Calculated properties

Crystal & Space group & System & Functional & Net spin moment (charge +3) [μB] & Net spin moment (charge +2) [μB] & Net spin moment (charge +1) [μB] & Net spin moment (charge -1) [μB] \\
\hline
monoclinic HfO2 & P21/c & Sn on Hf's site next to interstitial Cu & HSE & 0 & 1 & 0 & 0 \\